Compound & Symmetry & Case & Theory & Remark & E(pair) − E(isolated defects) [eV] \\
\hline
LaY$_5$Ta$_2$O$_{14}$ & P1, #1 & two solute atoms near each other & r2SCAN meta-GGA & doubtful: the reference from which the result counts may be unsound & 0.630 \\
Zr6Si2O15F & Cm & far pair & PET-OMat-S+D3(BJ) (machine-learned potential) & doubtful: the cells may differ in a second way, such as a distortion that only some of them made, so their differences needn't come from the stated change & 1.466 \\
Mg$_2$Zn$_4$S$_5$N & Cm, #8 & middle dopant–dopant configuration & BEEF-vdW & doubtful: it includes the strain energy of another functional's geometry & -0.182 \\
BaRh$_4$SO$_7$ & Cm, #8 & middle dopant–dopant configuration & PET-OMat-S (machine-learned potential) & doubtful: the cells may differ in a second way, such as a distortion that only some of them made, so their differences needn't come from the stated change & 0.095 \\